Calculated properties

BaSrZn3 (Cmcm) by r2SCAN+rVV10 → absolute value of the nuclear quadrupole coupling constant of strontium 15.1 MHz, highest Sr NQR frequency 2.52 MHz
Ba6As2PN (P21/c) by r2SCAN+rVV10 → effective mass of electrons 0.33 m₀
Cs2KCdF5 (Immm) by r2SCAN + SOC → hole-band spin splitting 0.00 meV, valence-band spin-splitting coefficient α 0.00 eV Å, SOC-induced conduction-band spin splitting 0.00 meV, spin-splitting coefficient αCB 0.00 eV Å
Tl2CdNpCl8 (P2/m) by HSE → computed energy gap 2.70 eV
NiPt2O2(AsO4) (C2/c) by r2SCAN+U → compression modulus 165 GPa
NiRh4Pd (P4/mmm) by r²SCAN → rigidity modulus 109 GPa, elastic modulus (E) 280 GPa, Poisson's ratio (μ) 0.29, calculated density 11.8 g/cm^3, incompressibility K 219 GPa, universal elastic anisotropy index 0.49
Tl2Pb2InBr7 (Imm2) by r2SCAN+rVV10 → atomic volume 37.8 A^3/atom
Ba2Sr5B4S13 (C2/c) by r²SCAN → mean atoms-in-molecules (AIM) charge on Ba 1.52 e, mean atoms-in-molecules (AIM) charge on Sr 1.56 e, mean atoms-in-molecules (AIM) charge on B 1.73 e, mean atoms-in-molecules (AIM) charge on S -1.37 e
FeBe5 (F-43m) by r²SCAN → maximum sphere-projected spin moment 2.30 Bohr magnetons
Sr2NiAgN (P4/mmm) by r²SCAN → Sr-4d N(EF) per eV per Sr atom 0.42, Ni-3d N(EF) per eV per Ni atom 0.67, Ag-4d N(EF) per eV per Ag atom 0.017, N-2p N(EF) per eV per N atom 0.38
ZrTi4S8 (R-3m) by r²SCAN → compression modulus 76 GPa
Ca2Ir3O8 (R-3m) by r²SCAN → ρλ along the worst axis 466 ×10⁻¹⁶ Ω m², transport spin polarization Pt -47 %
LiHgInF6 (P42nm) by HSE → computed energy gap 4.35 eV
Rb3AgMg2Br9 (P-3m1) by r2SCAN+rVV10 → atomic volume 30.2 A^3/atom
BaZnSi (P63/mmc) by r²SCAN → mean atoms-in-molecules (AIM) charge on Ba 1.25 e, mean atoms-in-molecules (AIM) charge on Zn -0.16 e, mean atoms-in-molecules (AIM) charge on Si -1.09 e
Zn2AlCr3Se8 (R-3m) by r²SCAN → compression modulus 77 GPa